DFT results

Within r²SCAN, Ti4H3F5 (P-43m, #215) is found to have a density of states within about 0.4 eV of the Fermi level of 0.702 states/eV per atom.
Ca2Mg2Ag3Au5In4 (Cm, #8) was studied in r²SCAN, where its density of states within about 0.4 eV of the Fermi level equals 0.323 states/eV per atom and its energy of mixing from CaMgAu4In2 and CaMgAg4In2 in the R-3m structure equals -24.50 meV/atom.